DFT results

Br-passivated Si(001)-(2×1), neutral In atom on Si's site, surface cell area 2.36 nm²
functional: RPBE//r2SCAN+rVV10
remark: r2SCAN+rVV10 missed its lab check
E_seg, 9th → 6th layer (negative if favorable): -0.03 eV
segregation energy from the ninth atomic layer to the top atomic layer, with that site's Br released to the gas as ½ Br2, negative if favourable: 0.14 eV